Relaxed structures from a DFT study of these cases:
- the reaction Zn* + F* + HCl(g) → ZnCl* + HF(g) at a top Zn atom (originally bonded to 5 F) on ZnF2(101)
- the reaction ZnCl* + F* → Zn vacancy + ZnFCl(g) at a top Zn atom (originally bonded to 5 F) on ZnF2(101)
- the reaction Zn* + 2 F* → Zn vacancy + ZnF2(g) at a top Zn atom (originally bonded to 5 F) on ZnF2(101)
- the reaction Zn* + 2 F* + HCl(g) → Zn vacancy + ZnFCl(g) + HF(g) at a top Zn atom (originally bonded to 5 F) on ZnF2(101)
- the etch reaction ZnF2(s) + HCl(g) → ZnFCl(g) + HF(g) of bulk ZnF2 (P42/mnm)
- the reaction Zn* + F* + SiCl4(g) → ZnCl* + SiFCl3(g) at a top Zn atom (originally bonded to 5 F) on ZnF2(101)
- the reaction Zn* + 2 F* + SiCl4(g) → Zn vacancy + ZnFCl(g) + SiFCl3(g) at a top Zn atom (originally bonded to 5 F) on ZnF2(101)
- a top Zn atom (originally bonded to 5 F) carrying 1 Cl (the surface has 1 F fewer) on ZnF2(101)

They can include metastable forms and reference structures, such as a clean host or a free molecule. Learned potentials proposed many of the starting structures, and made any amorphous part.

A slab (78 F and 39 Zn atoms), relaxed in r2SCAN+rVV10 with the first 20 atoms held:
117
Lattice="10.9191 0 0 -1.7842 12.0526 0 0 0 30" pbc="T T F"
F 0.823 0.425 6
F 6.703 0.678 6
F 4.835 2.836 6.001
F -0.206 3.088 6.001
F 8.846 5.247 6
F 3.805 5.499 6
F 1.936 7.656 6.001
F 7.816 7.91 6.001
F 5.948 10.068 6
F 0.908 10.32 6
Zn 4.981 1.09 6.784
Zn 1.267 2.139 6.784
Zn 8.992 3.501 6.785
Zn 5.278 4.55 6.784
Zn 2.083 5.91 6.784
Zn 9.289 6.961 6.784
Zn 6.094 8.322 6.785
Zn 2.38 9.37 6.784
Zn -0.814 10.732 6.784
Zn 6.392 11.782 6.784
F 3.069 1.217 7.426
F 8.969 1.475 7.417
F 7.069 3.616 7.449
F 2.085 3.887 7.417
F 0.152 6.036 7.401
F 6.056 6.306 7.419
F 4.174 8.442 7.431
F -0.831 8.721 7.448
F 8.179 10.829 7.399
F 3.188 11.118 7.42
F 5.706 1.307 8.64
F 0.726 1.616 8.633
F 9.683 3.722 8.642
F 2.817 6.136 8.638
F 8.708 6.439 8.621
F 6.789 8.536 8.649
F -0.082 10.989 8.633
F 5.862 11.249 8.644
F 4.752 4.016 8.65
F 1.86 8.871 8.66
Zn 2.424 0.692 9.302
Zn 9.74 1.796 9.287
Zn 2.903 4.202 9.327
Zn -0.545 5.509 9.254
Zn 6.825 6.605 9.296
Zn 3.523 7.887 9.308
Zn -0.002 9.108 9.333
Zn 7.531 10.265 9.272
Zn 3.994 11.447 9.308
Zn 6.391 3.037 9.36
F 1.039 4.48 9.945
F 0.13 7.227 10.03
F 8.197 11.975 9.992
F 7.948 2.015 10.124
F 2.996 2.375 10.148
F 7.02 4.772 10.084
F 5.035 6.841 10.113
F 9.097 9.294 10.092
F 4.172 9.601 10.097
F 2.186 11.681 10.055
F 1.669 0.103 11.132
F -0.326 2.198 11.107
F 9.638 5.026 11.091
F 7.649 7.087 11.123
F 5.603 2.54 11.199
F 3.581 4.615 11.234
F 2.739 7.416 11.158
F 0.794 9.522 11.25
F 6.786 9.81 11.158
F 4.772 11.887 11.206
Zn 0.333 3.95 11.726
Zn 10.8 0.3 11.813
Zn 7.823 5.25 11.905
Zn 0.899 7.586 11.867
Zn 8.306 8.759 11.928
Zn 4.985 10.042 11.94
Zn 7.144 1.542 12.016
Zn 4.22 6.329 11.978
Zn 1.507 11.272 11.957
Zn 3.78 2.742 12.137
F 9.002 0.556 12.503
F 1.049 5.66 12.474
F 7.831 3.352 12.566
F 5.947 5.536 12.624
F -0.964 7.775 12.574
F 4.91 8.134 12.645
F 9.088 10.475 12.625
F 3.852 0.879 12.684
F 1.787 2.935 12.692
F 3.111 10.246 12.663
F 10.339 3.773 13.528
F 0.725 0.604 13.815
F 4.536 3.411 13.818
F 8.485 5.623 13.806
F 1.573 7.809 13.776
F 7.65 8.257 13.818
F 5.857 10.361 13.793
F 3.487 5.885 13.884
F 7.044 1.155 13.973
F 0.872 10.59 14.042
Zn 2.434 9.421 14.297
Zn 8.578 0.104 14.385
Zn 0.639 2.447 14.357
Zn 8.53 3.542 14.405
Zn 1.611 5.603 14.376
Zn 9.444 7.231 14.428
Zn 5.721 8.409 14.44
Zn 5.455 4.933 14.478
Zn -1.115 10.642 14.461
F 9.545 1.966 15.044
F -0.039 6.179 15.185
F 1.556 3.847 15.258
F 6.957 4.005 15.332
F 5.761 6.679 15.258
F -1.007 8.91 15.263
F 3.98 9.02 15.255
F 8.126 11.193 15.299
